Calculated properties

Q: What does vdW-DF2 give for La2NP [#166] ((0001) biaxial strain, ε = -4.5%)?
A: The density of states within about 0.2 eV of the Fermi energy is 0.157 states/eV per atom, the Fermi velocity averaged over the Fermi surface is 3.266 10⁵ m/s, the strain energy per atom is 53.73 meV/atom and the average of the two in-plane principal stresses (tension taken as positive) is -7.966 GPa.

Q: What does DFT-PBE give for LiMg2Pt [#225] ((001) biaxial strain, ε = +1%)?
A: The computed band gap is 0.0 eV.

Task: estimate the PET-OMat-S (machine-learned potential) result for AuSn2 [Fm-3m] (remark: without LO-TO splitting).
Answer: highest phonon wavenumber at q = 0 (without LO–TO splitting) 94 cm⁻¹

Task: estimate the DFT-PBEsol result for Ni8GeSi7 [R3].
Answer: ΔHf -0.5 eV/atom

Task: estimate the DFT-PBEsol result for Co [#227] (remark: without LO-TO splitting).
Answer: highest phonon wavenumber at q = 0 (without LO–TO splitting) 469 cm⁻¹

Task: estimate the DFT (LDA) result for a sheet of Ge2SSe (+2% uniaxial strain in its plane, at right angles to a shortest lattice vector, other dimensions held).
Answer: computed band gap 1.0 eV

Task: estimate the DFT-PBEsol result for NbW [#65].
Answer: unit-cell parameter a 3.205 Å, b lattice parameter 4.515 Å, lattice parameter c 4.540 Å, ρ_calc 13.99 g cm⁻³, average distance from each atom to its closest neighbor 2.769 Å and shortest bond length from W to its first coordination sphere 2.769 Å

Q: What does DFT-PBE give for AgCuCl2 [R3m] (remark: without LO-TO splitting)?
A: The highest phonon wavenumber at q = 0 (without LO–TO splitting) is 239 cm⁻¹.

Task: estimate the SevenNet-l3i5 (machine-learned potential) result for KCuMoN2 [P-4m2] (-0.5% uniaxial strain along [100]).
Answer: strain energy per atom 0.055 meV/atom and σ (uniaxial, tension positive) -0.241 GPa

Q: What does AM05 give for SnTe2 [#227] ((001) biaxial strain, ε = -3%)?
A: The density of states within about 0.4 eV of the Fermi energy is 0.598 states/eV per atom.

Q: What does PET-OMat-S (machine-learned potential) give for Ta5Ge3 [#140] (uniaxially strained by -1% along [110])?
A: The strain energy per atom is 1.565 meV/atom and the σ (uniaxial, tension positive) is -2.997 GPa.

Q: What does optB86b-vdW give for PbSn4S5 [#139]?
A: The cell volume per atom is 25 Å³/atom.

Q: What does DFT-HSE06 give for Rb2Ni3S4 [#69]?
A: The computed direct band gap is 2.621 eV.

Q: What does DFT-PBE give for Cr4V2Si5 [#72]?
A: The computed Eg sampled on the k-grid (possibly larger than the full-zone gap, set to 0 when less than 0.1 eV) is 0.00 eV.

Task: estimate the PET-OMat-S (machine-learned potential) result for a two-dimensional structure of BiGe2SbS5 (strained +0.75% along both in-plane axes).
Answer: strain energy per atom 0.778 meV/atom and mean in-plane stress (σxx + σyy)/2 (negative in compression) 1.106 N/m

Task: estimate the DFT-HSE06 result for ScAl2N3 [P63mc] (on the lattice of GaAl2N3).
Answer: computed direct band gap 4.500 eV

Task: estimate the DFT (LDA) result for VPt2Se4Te2 [#164].
Answer: magnetic moment 0.2 μB/atom

Q: What does rev-vdW-DF2 give for MoReS2Te2 [#187]?
A: The ΔHf is -0.3 eV/atom.

Q: What does PBE+D3(BJ) give for Mo2ReS5Se [P3m1]?
A: The magnetic moment is 0.1 μB/atom.

Task: estimate the GW (G₀W₀@PBE) result for HgMg2SeTe2 [#156] ((0001) biaxial strain, ε = -1.2%).
Answer: computed band gap 0.9 eV

Task: estimate the HSE06@PBE result for monoclinic K2SnBr6 ((001) biaxial strain, ε = -1.5%).
Answer: computed direct band gap 2.843 eV

Task: estimate the WC result for TiRhAl2 [#139] (at the lattice parameters of TiCoAl2).
Answer: magnetic moment 0.3 μB/atom

Q: What does PW91 give for MoSeO4 [#10] (pressure: 7.5 GPa)?
A: The density of states within about 0.4 eV of the Fermi energy is 0.370 states/eV per atom and the maximum atom-resolved spin moment is 1.053 Bohr magnetons.

Task: estimate the DFT-PBEsol result for Y2Al2GeSi [#38] (pressure: 16 GPa).
Answer: cell volume per atom 17 Å³/atom